* Y4SnBiS2 (space group P2/m): LDA (VWN) mean density of states in a window of roughly ±0.2 eV centred on E_F 0.387 states/eV per atom